| Crystal | Symmetry | Case | Functional | Remark | Result |
|---|---|---|---|---|---|
| TaRhCoZn(110) surface | F-43m | 4.2 Å thick layer | DFT-PBEsol | - | mean nearest-neighbour distance 2.427 Å; height difference between the highest and lowest nuclei in the film 2.499 Å; closest atom–atom distance 2.339 Å |
| Ti3Ir2Pt | - | (101) thin film, ~11 Å thick ({301} of the parent tetragonal lattice), outermost Ir replaced by Rh | DFT-PBEsol | - | mean nearest-neighbour distance 2.588 Å; distance between the outermost atomic planes 9.909 Å; nearest-neighbour separation between a substitutional atom and the host film 2.504 Å |
| ZnIn8(101) surface | I4/mmm | 8.2 Å thick layer | DFT-PBEsol | - | mean nearest-neighbour distance 2.892 Å; height difference between the highest and lowest nuclei in the film 5.892 Å; closest atom–atom distance 2.781 Å |
| ScNbRuRh | F-43m | (110) surface, 13.4 Å film | DFT-r2SCAN | - | mean nearest-neighbour distance 2.667 Å; height difference between the highest and lowest nuclei in the film 11.86 Å; closest atom–atom distance 2.529 Å |
| Y2GaTe(001) surface | Cmcm | 4.1 Å thick layer | DFT-r2SCAN | - | mean nearest-neighbour distance 2.845 Å; height difference between the highest and lowest nuclei in the film 3.061 Å; closest atom–atom distance 2.584 Å |
| VMoTaO6(100) surface | P-421m | 9.5 Å thick layer | DFT-r2SCAN | - | mean nearest-neighbour distance 1.889 Å; height difference between the highest and lowest nuclei in the film 9.759 Å; closest atom–atom distance 1.790 Å |
| InAl3As4 | P3m1 | (11-20) surface, 4.1 Å film | DFT-HSE06 | - | mean nearest-neighbour distance 2.420 Å; height difference between the highest and lowest nuclei in the film 2.823 Å; closest atom–atom distance 2.390 Å |
| TaAuAg | - | (110) thin film, thickness ~8 Å, Cu replacing the outermost Ag atoms | DFT-PBEsol | - | mean nearest-neighbour distance 2.705 Å; distance between the outermost atomic planes 6.009 Å; nearest-neighbour separation between a substitutional atom and the host film 2.619 Å |
| zinc-blende CdSe(110) surface | - | 6.5 Å thick layer | DFT-r2SCAN | - | mean nearest-neighbour distance 2.608 Å; height difference between the highest and lowest nuclei in the film 4.662 Å; closest atom–atom distance 2.589 Å |
| BaLaSi2(100) surface | Cmcm | 11.4 Å thick layer | DFT-r2SCAN | - | mean nearest-neighbour distance 2.830 Å; height difference between the highest and lowest nuclei in the film 10.04 Å; closest atom–atom distance 2.359 Å |
| HfTiSi | - | (101) film, about 10 Å thick (on the ordered crystal's own axes), with V for the outermost Ti | DFT-PBEsol | - | mean nearest-neighbour distance 2.605 Å; distance between the outermost atomic planes 8.565 Å; nearest-neighbour separation between a substitutional atom and the host film 2.488 Å |
| orthorhombic NiGe(001) surface | - | 5.7 Å thick layer | DFT-r2SCAN | - | mean nearest-neighbour distance 2.323 Å; height difference between the highest and lowest nuclei in the film 4.559 Å; closest atom–atom distance 2.309 Å |
| TiNbRu2 | P4/mmm | (110) surface, 10.8 Å film | DFT-r2SCAN | - | mean nearest-neighbour distance 2.615 Å; height difference between the highest and lowest nuclei in the film 9.094 Å; closest atom–atom distance 2.482 Å |
| Ta4C2SbAs(11-20) surface | P-6m2 | 8.3 Å thick layer | DFT-r2SCAN | - | mean nearest-neighbour distance 2.287 Å; height difference between the highest and lowest nuclei in the film 7.735 Å; closest atom–atom distance 2.092 Å |
| SrMg2PtSi(100) surface | I4mm | 11.0 Å thick layer | DFT-r2SCAN | - | mean nearest-neighbour distance 2.663 Å; height difference between the highest and lowest nuclei in the film 8.893 Å; closest atom–atom distance 2.315 Å |
| Mg2FeGa3(10-10) surface | P63/mmc | 9.0 Å thick layer | DFT-PBEsol | - | mean nearest-neighbour distance 2.617 Å; height difference between the highest and lowest nuclei in the film 7.669 Å; closest atom–atom distance 2.503 Å |
| YAu2In(10-10) surface | P63/mmc | 12.2 Å thick layer | DFT-r2SCAN | - | mean nearest-neighbour distance 2.835 Å; height difference between the highest and lowest nuclei in the film 10.70 Å; closest atom–atom distance 2.724 Å |
| Co4Ni8Cu(100) surface | C2/m | 7.7 Å thick layer | DFT-r2SCAN | - | mean nearest-neighbour distance 2.379 Å; height difference between the highest and lowest nuclei in the film 7.163 Å; closest atom–atom distance 2.329 Å |
| BaPtBi | P63/mmc | (11-20) surface, 9.4 Å film | DFT-r2SCAN | - | mean nearest-neighbour distance 2.891 Å; height difference between the highest and lowest nuclei in the film 7.859 Å; closest atom–atom distance 2.673 Å |
| paramontroseite VO2(100) surface | - | 13.9 Å thick layer | DFT-r2SCAN | - | mean nearest-neighbour distance 1.824 Å; height difference between the highest and lowest nuclei in the film 13.44 Å; closest atom–atom distance 1.745 Å |
| LiTaCoAl(110) surface | F-43m | 12.5 Å thick layer | DFT-r2SCAN | - | mean nearest-neighbour distance 2.488 Å; height difference between the highest and lowest nuclei in the film 13.15 Å; closest atom–atom distance 2.373 Å |
| In3GaP2Sb2(11-20) surface | R3m | 8.6 Å thick layer | DFT-r2SCAN | - | mean nearest-neighbour distance 2.568 Å; height difference between the highest and lowest nuclei in the film 7.761 Å; closest atom–atom distance 2.311 Å |
| YbAl2Ge2(0001) surface | P-3m1 | 13.5 Å thick layer | DFT-r2SCAN | - | mean nearest-neighbour distance 2.585 Å; closest atom–atom distance 2.443 Å |
| MgCo5Ga4(101) surface | P4/mmm | 11.2 Å thick layer | DFT-r2SCAN | doubtful | mean nearest-neighbour distance 2.433 Å; height difference between the highest and lowest nuclei in the film 10.74 Å; closest atom–atom distance 2.339 Å |